formula  symmetry  system  theory  result
hexagonal GaY4N3  P63/mmc, no. 194  -  G₀W₀@r2SCAN  lifetime of electrons at 2 eV by G0W0 5.6 fs; inelastic mean free path of electrons at 2 eV by G0W0 2.6 nm; inelastic mean free path of electrons at 5 eV by G0W0 0.8 nm
tetragonal Al2FeMn  P4/mmm, no. 123  -  r2SCAN meta-GGA  density 5.12 g/cm³; energy above competing phases -19 meV/atom; cohesive energy 4.07 eV/atom; states at Fermi level 0.46 per eV per atom
tetragonal Mn2BaP2  I4/mmm, no. 139  -  Boltzmann equation in r2SCAN  share of the lattice thermal conductivity that is tunnelling between modes at 300 K by the Boltzmann equation in r2SCAN 1.12 %; mean width of the phonons, as a share of their frequency, at 300 K by the Boltzmann equation in r2SCAN 0.98 %
Mg2HgCdSe4  I-42m  -  DD-RSH-CAM with spin-orbit coupling  calculated excess of the least direct gap over the band gap by DD-RSH-CAM 0.00 eV
rhombohedral thallium bismuth diselenide  R-3m, no. 166  temperature: 600, bands: hse06  Boltzmann transport at a constant relaxation time (r2SCAN's bands fitted to HSE06's, with spin-orbit coupling)  Seebeck coefficient without doping at 600 K -24 μV/K
trigonal Mg2CaP2  P-3m1, no. 164  -  r2SCAN meta-GGA  lattice thermal conductivity along a at 300 K by the Boltzmann equation in r2SCAN 8.64 W/(m K); lattice thermal conductivity along b at 300 K by the Boltzmann equation in r2SCAN 8.64 W/(m K); lattice thermal conductivity along c at 300 K by the Boltzmann equation in r2SCAN 7.63 W/(m K); free path beyond which half of the heat is carried at 300 K by the Boltzmann equation in r2SCAN 29.4 nm; mean lattice thermal conductivity with one isotope of each element at 300 K by the Boltzmann equation in r2SCAN 8.53 W/(m K); share of the heat-carrying phonons' scattering that is by four-phonon collisions at 300 K by the Boltzmann equation in r2SCAN 5.6 %
cubic SnTa3(221) surface  Pm-3n, no. 223  -  r2SCAN meta-GGA  work function 4.05 eV
hexagonal NbGeH  P-6m2, no. 187  -  r2SCAN meta-GGA  density 7.48 g/cm³; energy above competing phases -38 meV/atom; cohesive energy 4.58 eV/atom; states at Fermi level 0.19 per eV per atom